{"compound": "wolframite-type MgWO4", "space_group": "P2/c", "method": "phonons at Γ and the response to a field (r2SCAN)", "ε_static as supplied to AMSET": 13.3, "effective polar-optical-phonon (POP) energy [meV]": 77}
{"compound": "CdI2-type silicon disulfide", "method": "phonons at Γ and the response to a field (r2SCAN+rVV10)", "ε_static as supplied to AMSET": 10.7, "effective polar-optical-phonon (POP) energy [meV]": 62}
{"compound": "Y2TeS2", "space_group": "Immm, no. 71", "method": "phonons at Γ and the response to a field (r2SCAN)", "ε_static as supplied to AMSET": 13.3, "effective polar-optical-phonon (POP) energy [meV]": 32}
{"compound": "Sr2Bi2Te5", "space_group": "P-3m1, no. 164", "system": "temperature: 600, carriers: electrons, doping: 19", "method": "phonons at Γ and the response to a field (r2SCAN+rVV10)", "ε_static as supplied to AMSET": 32.1, "effective polar-optical-phonon (POP) energy [meV]": 15}
{"compound": "CdBe2Te3", "space_group": "Cc, no. 9", "method": "phonons at Γ and the response to a field (r2SCAN)", "ε_static as supplied to AMSET": 9.5, "effective polar-optical-phonon (POP) energy [meV]": 28}
{"compound": "AgInGeSe4", "space_group": "I-4, no. 82", "method": "phonons at Γ and the response to a field (r2SCAN+rVV10)", "ε_static as supplied to AMSET": 10.8, "effective polar-optical-phonon (POP) energy [meV]": 22}
{"compound": "BaSiP2", "space_group": "C2/c, no. 15", "system": "temperature: 600, bands: hse06, carriers: holes, doping: 19", "method": "phonons at Γ and the response to a field (r2SCAN+rVV10)", "ε_static as supplied to AMSET": 21.7, "effective polar-optical-phonon (POP) energy [meV]": 17}
{"compound": "BiMgO3", "space_group": "R3, no. 146", "method": "phonons at Γ and the response to a field (r2SCAN)", "ε_static as supplied to AMSET": 20.9, "effective polar-optical-phonon (POP) energy [meV]": 58}
{"compound": "Cu2Ga2TeSe3", "space_group": "C2, no. 5", "method": "phonons at Γ and the response to a field (r2SCAN)", "ε_static as supplied to AMSET": 12.6, "effective polar-optical-phonon (POP) energy [meV]": 28}
{"compound": "Pb2Sb2Te4S", "space_group": "P-3m1, no. 164", "system": "temperature: 600, bands: hse06, carriers: electrons, doping: 19", "method": "phonons at Γ and the response to a field (r2SCAN+rVV10)", "ε_static as supplied to AMSET": 166.6, "effective polar-optical-phonon (POP) energy [meV]": 19}
{"compound": "Na2ZrS3", "space_group": "C2/m", "method": "phonons at Γ and the response to a field (r2SCAN+rVV10)", "ε_static as supplied to AMSET": 16.8, "effective polar-optical-phonon (POP) energy [meV]": 40}
{"compound": "alpha-germanium selenide", "space_group": "Pnma, no. 62", "system": "temperature: 600, bands: hse06, carriers: holes, doping: 19", "method": "phonons at Γ and the response to a field (r2SCAN+rVV10)", "ε_static as supplied to AMSET": 19.1, "effective polar-optical-phonon (POP) energy [meV]": 26}
{"compound": "SiSe2 (silicon diselenide)", "space_group": "P4_2/nmc, no. 137", "system": "temperature: 300, carriers: holes, doping: 19", "method": "phonons at Γ and the response to a field (r2SCAN+rVV10)", "ε_static as supplied to AMSET": 8.2, "effective polar-optical-phonon (POP) energy [meV]": 42}
{"compound": "PtSnSe", "space_group": "P2_13, no. 198", "method": "phonons at Γ and the response to a field (r2SCAN)", "ε_static as supplied to AMSET": 29.0, "effective polar-optical-phonon (POP) energy [meV]": 21}
{"compound": "AuSbSe", "space_group": "Pca2_1, no. 29", "method": "phonons at Γ and the response to a field (r2SCAN+D4)", "ε_static as supplied to AMSET": 19.3, "effective polar-optical-phonon (POP) energy [meV]": 16}
{"compound": "ordered Mg0.75Zn0.25Te", "space_group": "I-42m, no. 121", "system": "temperature: 900, bands: hse06, carriers: holes, doping: 19", "method": "phonons at Γ and the response to a field (r2SCAN)", "ε_static as supplied to AMSET": 8.0, "effective polar-optical-phonon (POP) energy [meV]": 31}
{"compound": "MgCdTe2", "space_group": "P-4m2", "method": "phonons at Γ and the response to a field (r2SCAN+rVV10)", "ε_static as supplied to AMSET": 8.7, "effective polar-optical-phonon (POP) energy [meV]": 24}
{"compound": "ordered Sn0.5Ge0.5O2", "space_group": "Cmmm, no. 65", "method": "phonons at Γ and the response to a field (r2SCAN)", "ε_static as supplied to AMSET": 12.5, "effective polar-optical-phonon (POP) energy [meV]": 76}
{"compound": "AgZn2GaS4", "space_group": "I-42m, no. 121", "method": "phonons at Γ and the response to a field (r2SCAN+rVV10)", "ε_static as supplied to AMSET": 8.7, "effective polar-optical-phonon (POP) energy [meV]": 40}
{"compound": "Bi2SnTe4", "space_group": "R-3m, no. 166", "method": "phonons at Γ and the response to a field (r2SCAN+rVV10)", "ε_static as supplied to AMSET": 120.7, "effective polar-optical-phonon (POP) energy [meV]": 16}
{"compound": "NbSe2I2", "space_group": "C2/m, no. 12", "method": "phonons at Γ and the response to a field (r2SCAN+rVV10)", "ε_static as supplied to AMSET": 7.6, "effective polar-optical-phonon (POP) energy [meV]": 18}
{"compound": "Ba3(BO3)P", "space_group": "P6_3/mmc, no. 194", "method": "phonons at Γ and the response to a field (r2SCAN+rVV10)", "ε_static as supplied to AMSET": 14.1, "effective polar-optical-phonon (POP) energy [meV]": 36}
{"compound": "chalcopyrite silver indium telluride", "method": "phonons at Γ and the response to a field (r2SCAN+rVV10)", "ε_static as supplied to AMSET": 12.1, "effective polar-optical-phonon (POP) energy [meV]": 20}
{"compound": "Cd3ZnSe4", "space_group": "P-43m", "method": "phonons at Γ and the response to a field (r2SCAN+rVV10)", "ε_static as supplied to AMSET": 9.8, "effective polar-optical-phonon (POP) energy [meV]": 26}
{"compound": "Bi2Te2Se", "space_group": "R-3m, no. 166", "system": "temperature: 600, bands: hse06, carriers: holes, doping: 19", "method": "phonons at Γ and the response to a field (r2SCAN+rVV10)", "ε_static as supplied to AMSET": 60.2, "effective polar-optical-phonon (POP) energy [meV]": 18}
{"compound": "wurtzite cadmium selenide", "method": "phonons at Γ and the response to a field (r2SCAN+rVV10)", "ε_static as supplied to AMSET": 9.6, "effective polar-optical-phonon (POP) energy [meV]": 26}
{"compound": "In4Se3S", "space_group": "Cm", "system": "temperature: 900, bands: hse06, carriers: electrons, doping: 19", "method": "phonons at Γ and the response to a field (r2SCAN+rVV10)", "ε_static as supplied to AMSET": 9.4, "effective polar-optical-phonon (POP) energy [meV]": 29}
{"compound": "NaZn2GaTe4", "space_group": "I-42m", "method": "phonons at Γ and the response to a field (r2SCAN)", "ε_static as supplied to AMSET": 10.1, "effective polar-optical-phonon (POP) energy [meV]": 23}
{"compound": "CuGa3P2Se2", "space_group": "P-4m2", "system": "temperature: 600, bands: hse06, carriers: holes, doping: 19", "method": "phonons at Γ and the response to a field (r2SCAN)", "ε_static as supplied to AMSET": 11.6, "effective polar-optical-phonon (POP) energy [meV]": 37}
{"compound": "CdAlSbTe", "space_group": "R3m, no. 160", "system": "temperature: 900, carriers: electrons, doping: 19", "method": "phonons at Γ and the response to a field (r2SCAN+rVV10)", "ε_static as supplied to AMSET": 11.2, "effective polar-optical-phonon (POP) energy [meV]": 23}
{"compound": "SrBiO2Cl", "space_group": "Cmcm, no. 63", "method": "phonons at Γ and the response to a field (r2SCAN+rVV10)", "ε_static as supplied to AMSET": 12.7, "effective polar-optical-phonon (POP) energy [meV]": 37}
{"compound": "half-Heusler TiPtGe", "method": "phonons at Γ and the response to a field (r2SCAN)", "ε_static as supplied to AMSET": 22.5, "effective polar-optical-phonon (POP) energy [meV]": 32}